Computed values

A 2D sheet of Ag2CdP2S6 in C2/c, No. 15 (number of layers: 1) was studied in HSE06+D3, where its cleavage energy equals 0.26 J/m2.

The point defect N_O (next to 2 Ti and 1 W) in WTiO4 in I-4m2, No. 119 (5% N-doped) was studied in PBEsol+DMFT, where its largest screened d-shell local moment in the paramagnetic phase equals 0.041 μ_B and its maximum short-time (τ = 0) d-shell moment equals 1.268 μ_B.

Within DFT-PBEsol, the (100) facet of rutile-type silicon dioxide (d_slab = 6.3 Å) is found to have an electron affinity χ of 4.05 eV. In the lab, SiO2 (amorphous) shows an electron affinity of 0.9 eV (298 K).

The (001) facet of NbVSi in Pnma, No. 62 (d_slab = 11.8 Å) was studied in N12, where its workfunction equals 3.93 eV.

Within DFT-PBEsol, the (110) facet of Ag2HgGeSe2Te2 in Fmm2, No. 42 (d_slab = 15.3 Å) is found to have a VBM depth below vacuum of 5.08 eV.

Ba substituting for Sr in SrNi2Si2N in I4/mmm (1 in 5) was studied in vdW-DF, where its density of electronic states g(E) within roughly 0.4 eV on either side of the Fermi level equals 0.370 states/eV per atom.

The point defect Ca_Ba in BaIrCu in C2/m, No. 12 (1 of 12 replaced) was studied in hybrid DFT (HSE06), where its ΔE_sub equals -0.13 eV.

Within BLYP, Ru2CoNi2Al3 in R3m, No. 160 is found to have a density of electronic states g(E) within roughly 0.2 eV on either side of the Fermi level of 0.770 states/eV per atom, an electron spin polarization in an energy window around E_F of -54.07 % and a largest local magnetic moment (spin contribution) of 1.681 μ_B.